Simulation summary

[ωB97M-V//ωB97X-D3(BJ)] homogeneous gas reaction in which IrF6 and Al(CH3)3 swap ligands to yield Ir(CH3)F5 and Al(CH3)2F (remark: not checked against measurements; strong spin-orbit coupling is left out): ΔrH(298 K) = -205.9 kJ/mol, ΔG_rxn (100 °C, 1 bar) = -223.6 kJ/mol, ΔG_rxn (200 °C, 1 bar) = -227.9 kJ/mol, ΔG_rxn (300 °C, 1 bar) = -232.2 kJ/mol, ΔG_rxn (400 °C, 1 bar) = -236.4 kJ/mol